ScPdP in F-43m, cubic | PBEsol (remark: doubtful) | electron band mass 0.57 mₑ
Ca4CuAu3Ga2 in Cm, monoclinic | HSE12s | calculated bandgap energy 0.00 eV
MgPt6Sn in P4/mmm, tetragonal | OFR2 | ΔEf -0.49 eV atom⁻¹
Pb2HfGeN4 in Cm, monoclinic | SevenNet-0 (machine-learned potential) (remark: without LO-TO splitting) | highest phonon wavenumber at q = 0 (without LO–TO splitting) 735 cm^-1
NbMoAl in Imma, orthorhombic | PET-OMat-S (machine-learned potential) (remark: without LO-TO splitting) | highest phonon wavenumber at q = 0 (without LO–TO splitting) 496 cm^-1
Sc2CH2 in P-3m1, trigonal | HSE06 | calculated bandgap energy 0.00 eV
In2GaAl3P6 in P3m1, trigonal | PET-OMat-S (machine-learned potential) | bulk elastic modulus 72 GPa
MgSe2 in C2/m | r²SCAN | V/N 24.8 Å3/atom